{"formula": "Al2 Au2 C3", "sg": "R3m", "case": "external pressure of 3 GPa", "xc": "PET-OMat-S (machine-learned potential)", "cell volume per atom [Å³ per atom]": 13.3}
{"formula": "Pt1 S4 Sn1", "sg": "I41md", "xc": "r2SCAN meta-GGA", "cell volume per atom [Å³ per atom]": 20.8}